Computed values

CaGe2O5 [No. 2]; r2SCAN; depth of the self-trapped hole's level: 2.08 eV; hole self-trapping energy: 0.87 eV
tetragonal Y2Ge2O7; r2SCAN; depth of the self-trapped hole's level: 2.17 eV; hole self-trapping energy: 0.912 eV